Simulation summary

crystal & space group & system & theory & remark & result \\
\hline
NiAu5 & C2/m & - & EAM (force field) & doubtful: it relaxed to a cell whose proportions differ from the given one's by over 8%; without LO-TO splitting & maximum zone-center phonon frequency (no LO-TO splitting) 168 cm-1 \\
HgGa₄As₄Se & R3m & sulfur at the selenium position (S_Se), 1 in 4 & r2SCAN & - & a 4.041 Å; lattice parameter c 50.34 Å; ⟨d⟩ from the doped site to its 4 NNs 2.538 Å; volume change per atom -0.609 % \\
Ru5Rh7 & P2/m & neutral Ru vacancy (next to 6 Rh and 6 Ru), 24-atom cell, Ru-rich & HSE06 & doubtful: it includes the strain energy of another functional's geometry & formation enthalpy 2.82 eV \\
ordered PbS₀.₅Se₀.₅ & P4mm & gold at the lead position (Au_Pb) (next to 4 S and 2 Se), 25% Au & rVV10 & - & lattice parameter c 5.847 Å; ⟨d⟩ from the doped site to its 6 NNs 2.975 Å; volume change per atom -2.795 % \\
V₂PdAgS₄ & P-3m1 & (11-20) slab, 7.8 Å film & r2SCAN & doubtful & E_surf 0.96 J m-2 \\
Mg₃VO₄ & Pm-3m & neutral vanadium-site vacancy (v_V), 32-atom cell & HLE17 & doubtful: the moment doesn't fit the electron count, so bands are partly filled on this k-mesh & cell spin magnetic moment 1.47 Bohr magnetons; maximum local spin moment 2.536 Bohr magnetons \\
Ca3Ag2Zn & P4/mmm & (101) surface, 6.9 Å film & PET-MAD-S 1.6 (machine-learned potential) & - & E_surf 0.87 J m-2 \\
TaRhAl₂ & P4/mmm & - & HSEsol & - & density of states within about 0.2 eV of the Fermi energy 0.252 states/eV per atom \\